{"formula": "cesium calcium antimonide (CsCaSb)", "sg": "No. 194", "xc": "HSE06", "theoretical band gap [eV]": 1.04}
{"formula": "sodium rhodium hydride (Na₃RhH₄)", "sg": "No. 139", "xc": "PBE0", "theoretical least direct gap [eV]": 2.15, "density [g/cm³]": 3.03}
{"formula": "MoSBr", "sg": "No. 216", "xc": "r²SCAN", "volume [Å³ per atom]": 21.0}
{"formula": "FeSbO4", "sg": "Pmn21", "xc": "r2SCAN+U", "formation energy [eV per atom]": -1.61}